r²SCAN+U run on CeIn₂GaCl₆ (space group P2₁/c) finished: E_f = -1.6 eV atom⁻¹
r2SCAN run on La₂MgAu₃Ga₄ (space group P4̄m2) finished: real part of the dielectric function at 633 nm = -1.7, imaginary part of the dielectric function at 633 nm = 18
r2SCAN run on Ba₈AuZn₂ (space group C2/m) finished: average volume of barium atoms by Bader partitioning = 41.1 Å^3, average volume of gold atoms by Bader partitioning = 54.5 Å^3, average volume of zinc atoms by Bader partitioning = 50.7 Å^3
r2SCAN run on RuBr₂Cl (space group Amm2) finished: mean combined spin moment of each Ru atom and the polarization it induces = 0.31 Bohr magnetons
r2SCAN run on Ca2PtCuN (space group P4/mmm) finished: bare plasma frequency ωpl = 0.76 eV, root-mean-square Fermi velocity = 2.18 ×10⁵ m/s, bulk resistivity × electron mean free path = 212 ×10⁻¹⁶ Ω m², lowest Drude plasma frequency = 0.58 eV, maximum plasma frequency = 1.03 eV, resistivity–mean free path product along the best axis = 124 ×10⁻¹⁶ Ω m²
r2SCAN run on Ir₂MnGa (space group Fm3̄m) finished: Fermi-level DOS projected onto Ir 5d orbitals (per eV per Ir atom) = 0.58, Fermi-level DOS projected onto Mn 3d orbitals (per eV per Mn atom) = 0.35, Fermi-level DOS projected onto Ga 4s orbitals (per eV per Ga atom) = 0.015, Fermi-level DOS projected onto Ga 4p orbitals (per eV per Ga atom) = 0.098
r2SCAN run on Mg₂Cu₃In (space group P6₃/mmc) finished: occupation n_3d per Cu atom = 9.8, occupied Cu 3d band center relative to the Fermi level = -3.15 eV, occupation n_5s per In atom = 1.5, occupied In 5s band center relative to the Fermi level = -6.23 eV, occupation n_5p per In atom = 3.4, occupied In 5p band center relative to the Fermi level = -3.14 eV
r2SCAN run on ScCoIr₂Ga₄ (space group R3̄m) finished: Fermi-level density of states g(EF) in the presence of SOC = 0.48 per eV per atom